Calculated properties

Calculations on TlBiTe$_2$ [R3m] with r2SCAN yield a softest optical mode frequency at q = 0 (negative if unstable) of 36.69 cm^-1.
With SevenNet-l3i5+D3(BJ) (machine-learned potential), we obtain for ScAl$_2$CNO [R$\bar{3}$m] (-3% [11$\bar{2}$0] uniaxial strain) a softest optical mode frequency at q = 0 (negative if unstable) of 105.0 cm^-1.